Computed values

Q: What does r²SCAN give for cubic PtTiZn$_2$ [Fm-3m] (non-spin-polarized)?
A: The G-modulus is 43 GPa and the Young's modulus of elasticity is 119 GPa.

Q: What does r²SCAN+rVV10 give for orthorhombic N$_3$Sc$_2$Ta [Pnma]?
A: The net magnetization is 0.00 μB per atom.

Q: What does r²SCAN+rVV10 give for rhombohedral CeRbTe$_2$ [R-3m]?
A: The net magnetization is 0.00 μB per atom.

Q: What does r²SCAN give for the (2 1 1) face of tetragonal Ga$_2$Mg$_4$Y [P4$_2$/mnm] (remark: on (211), next to Ga, Mg and Y, at a higher saddle than the lowest, with the bond at 1.92 Å)?
A: The E$_{TS}$(N$_2$ dissociation, r²SCAN) is 0.073 eV.

Task: estimate the r²SCAN result for InGaAl2O6 [Cm].
Answer: cell volume per atom 10.8 Å³ per atom

Task: estimate the r²SCAN result for WTe3O12 [P-1].
Answer: theoretical electronic band gap 2.50 eV

Task: estimate the HSE result for monoclinic Al$_{24}$FeGa$_7$N$_{32}$ [Cm].
Answer: theoretical electronic band gap 3.77 eV

Q: What does r²SCAN give for Cr3Si-type AlMo$_3$?
A: The cell volume per atom is 15.1 Å³ per atom.

Q: What does DD-RSH-CAM with spin-orbit coupling give for chalcopyrite BCuSe$_2$?
A: The theoretical electronic band gap is 2.59 eV.

Q: What does r²SCAN give for AgPtTe4 [P2/m]?
A: The formation energy per atom is -0.20 eV/atom.

Q: What does a fit to the RPA's screening (on r²SCAN's bands) give for Li2CdGeS4 [Pmn21]?
A: The range-separation parameter is 1.22 Å⁻¹.

Q: What does r²SCAN give for tetragonal Ge$_2$Nb$_3$ [P4/mbm]?
A: The cell volume per atom is 16.7 Å³ per atom.

Q: What does r²SCAN+rVV10 give for the (11-20) surface of Zr5SiSb3 [P63/mcm]?
A: The work function is 3.95 eV.

Task: estimate the HSE06 with spin-orbit coupling where it matters, at 300 K result for tetragonal Ag$_2$MgS$_4$Si [I-42m].
Answer: m*$_{DOS}$,h (HSE06) 2.97 m0

Q: What does r²SCAN give for tetragonal CLu$_4$Pb$_2$ [I4/mmm]?
A: The B$_0$ is 75 GPa.

Task: estimate the r²SCAN result for rhombohedral Ca$_{17}$CdO$_{27}$Sr$_9$ [R3m].
Answer: G-modulus 70 GPa and Young's modulus of elasticity 173 GPa

Q: What does the study of doping limits (r²SCAN, against HSE06's band edges) give for Ti4SnO10 [P-1]?
A: The n-type Fermi-level limit below E$_C$ is 0.17 eV and the p-type doping limit relative to the valence band maximum is 1.54 eV.

Q: What does r²SCAN give for L12 AlZr$_3$?
A: The E$_{surf}$ for the lowest-energy termination of the most easily formed face is 1.77 J/m^2.

Task: estimate the HSE result for tetragonal Cu₂InBSe₄ [No. 82].
Answer: theoretical electronic band gap 1.76 eV

Q: What does r²SCAN give for Se in an interstitial position in orthorhombic B$_2$Rh$_2$Sr [Fddd]?
A: The binding energy of an extra selenium atom to the host lattice is -2.29 eV, the relaxation volume Ω$_{rel}$ of an interstitial selenium atom is 17.7 Å^3 and the total magnetic moment of the cell with one extra Se atom relative to the pristine cell is 0.00 μB.

Q: What does r²SCAN give for TiGeO4 [P-421m]?
A: The cell volume per atom is 9.9 Å³ per atom.

Task: estimate the r²SCAN result for orthorhombic C$_4$NbTa$_3$ [Cmmm].
Answer: B$_0$ 333 GPa

Q: What does the study of adsorption in HSE06+D4 (starting from r²SCAN's structures) give for the (1 1 0) face of chalcopyrite magnesium silicon arsenide?
A: The HSE06+D4 adsorption energy of hydrogen is 0.03 eV.

Q: What does r²SCAN+U give for Mg3Co3(AsO4)4 [P21/c]?
A: The G-modulus is 40 GPa and the Young's modulus of elasticity is 100 GPa.